Calculated properties

At the r²SCAN level, tetragonal In1 Mn4 Ti5 in P4/mmm shows a L* (CIELAB colour) of 78, an a* value of 0.00, a colour coordinate b* of 2 and a C* value in CIELAB color space of 2.
At the r²SCAN level, orthorhombic Ga7 Pd2 Y3 in Cmmm shows a L* (CIELAB colour) of 83, an a* value of -2, a colour coordinate b* of 8 and a C* value in CIELAB color space of 8.
At the r²SCAN level, orthorhombic Ir1 Pd2 Te2 in Ibam shows a L* (CIELAB colour) of 78, an a* value of -2, a colour coordinate b* of 4 and a C* value in CIELAB color space of 5.
According to r²SCAN, hexagonal Ni1 P2 W1 in P6₃/mmc has a L* (CIELAB colour) of 74, an a* value of 1, a colour coordinate b* of -3 and a C* value in CIELAB color space of 3.
According to r²SCAN, trigonal Mo2 Ti6 Zr1 in P3̄m1 has a L* (CIELAB colour) of 78, an a* value of 2, a colour coordinate b* of 2 and a C* value in CIELAB color space of 2.
At the r2SCAN+rVV10 level, AgTa4Te8 in R-3m shows a L* (CIELAB colour) of 63, an a* value of 5, a colour coordinate b* of 2 and a C* value in CIELAB color space of 5.
At the r²SCAN level, trigonal Al1 Ni3 Si2 in P3̄m1 shows a L* (CIELAB colour) of 80, an a* value of -2, a colour coordinate b* of 7 and a C* value in CIELAB color space of 7.
According to r2SCAN+U, rhombohedral Ce7 O12 in R3̄ has a L* (CIELAB colour) of 46, an a* value of 0.00, a colour coordinate b* of -4 and a C* value in CIELAB color space of 4.
According to r²SCAN, monoclinic Au1 Cu1 Sb4 in P2₁/c has a L* (CIELAB colour) of 86, an a* value of 0.00, a colour coordinate b* of -1 and a C* value in CIELAB color space of 1.
According to r²SCAN, ScZrZn in I4mm has a L* (CIELAB colour) of 79, an a* value of 3, a colour coordinate b* of -1 and a C* value in CIELAB color space of 3.
At the r²SCAN level, tetragonal Al1 Cu1 Fe2 in I4/mmm shows a L* (CIELAB colour) of 80, an a* value of 1, a colour coordinate b* of 6 and a C* value in CIELAB color space of 6.
According to r²SCAN, cubic Au5 La1 in F4̄3m has a L* (CIELAB colour) of 73, an a* value of 7, a colour coordinate b* of -10 and a C* value in CIELAB color space of 12.
According to r2SCAN+rVV10, tetragonal gallium bismide in P4/nmm has a L* (CIELAB colour) of 80, an a* value of 1, a colour coordinate b* of -11 and a C* value in CIELAB color space of 11.
At the r²SCAN level, rhombohedral Ca1 Mg4 Zn2 in R3̄m shows a L* (CIELAB colour) of 89, an a* value of 0.00, a colour coordinate b* of 3 and a C* value in CIELAB color space of 3.
According to r²SCAN, hexagonal Y2 Zn6 Zr1 in P6/mmm has a L* (CIELAB colour) of 75, an a* value of 4, a colour coordinate b* of 11 and a C* value in CIELAB color space of 12.
At the r2SCAN+rVV10 level, monoclinic Ba2 Ga1 In1 N1 in P2₁/m shows a L* (CIELAB colour) of 67, an a* value of -4, a colour coordinate b* of 3 and a C* value in CIELAB color space of 5.
At the r²SCAN level, monoclinic Hf1 Nb2 Ta8 in C2/m shows a L* (CIELAB colour) of 71, an a* value of 12, a colour coordinate b* of 0.00 and a C* value in CIELAB color space of 12.
According to r²SCAN, tetragonal Ca2 Ge2 Pd5 Sn1 in P4/mbm has a L* (CIELAB colour) of 78, an a* value of 5, a colour coordinate b* of 8 and a C* value in CIELAB color space of 10.
At the r²SCAN level, monoclinic Mg3 P4 Ru5 in Pm shows a L* (CIELAB colour) of 75, an a* value of 1, a colour coordinate b* of -1 and a C* value in CIELAB color space of 2.
According to r²SCAN, Sr2Cu5Si3 in Ibam has a L* (CIELAB colour) of 81, an a* value of -1, a colour coordinate b* of 15 and a C* value in CIELAB color space of 15.
According to r²SCAN, Nb5Pt4Cu in P4/mmm has a L* (CIELAB colour) of 82, an a* value of 0.00, a colour coordinate b* of 6 and a C* value in CIELAB color space of 6.
According to r²SCAN, orthorhombic La1 Pd4 Sc1 in Cmcm has a L* (CIELAB colour) of 78, an a* value of -2, a colour coordinate b* of -1 and a C* value in CIELAB color space of 2.
At the r2SCAN+rVV10 level, Ti3TaSe8 in R-3m shows a L* (CIELAB colour) of 63, an a* value of 14, a colour coordinate b* of 12 and a C* value in CIELAB color space of 18.
According to r²SCAN, tetragonal Nb1 Rh5 Si1 in P4/mmm has a L* (CIELAB colour) of 79, an a* value of 0.00, a colour coordinate b* of -7 and a C* value in CIELAB color space of 7.